First-principles data

At the r²SCAN+rVV10 level, PrB₆ (111) [Pm3̄m]/TeO₃ (0001) [R3̄c] (remark: this method failed a lab check: work of separation) shows a work of separation of 5.57 J/m². At the r²SCAN+rVV10 level, ThRh₃ (100) [Pm3̄m]/W₂B (211) [I4/mcm] shows a work of separation of 5.68 J/m², a shortest distance across of 2.09 Å and a contact potential of -0.06 eV. At the r²SCAN+rVV10 level, the Pt₃Sn (111)/CaWO₄ (001) (scheelite type) interface shows a spacing of 2.61 Å. According to r²SCAN+rVV10, 1L-ZrNCl supported on Co (0001) has a unrelaxed work of separation of 0.338 J/m², a spacing of 3.292 Å, a work function of the contact of 5.222 eV and a change of vacuum level on adding the sheet of -0.428 eV. According to r²SCAN, Ni3In on amorphous Al2O3 (remark: a learned potential made the glass) has a work function of the parted electrode of 4.234 eV and a unrelaxed work of separation of 0.713 J/m². At the r²SCAN with HSE06 band edges level, Ti3Ga on 6H-SiC(0001) (remark: this method failed its lab check) shows an electron barrier of 0.74 eV and a hole barrier of 2.17 eV. According to r²SCAN+rVV10, NiSi₂ (111) [Fm3̄m]/Ni₂In₃ (0001) [P3̄m1] has a work of separation of 1.93 J/m², a shortest distance across of 2.43 Å and a contact potential of 0.28 eV. At the r²SCAN with HSE06 band edges level, the interface between Yb and AlGaAs₂ (110) (remark: this method failed a lab check: a barrier's change between two contacts on one III–V crystal; this method failed a lab check: a barrier's change between two nitrides or other such compounds on Si or Ge) shows an electron barrier of 0.68 eV and a hole barrier of 1.06 eV.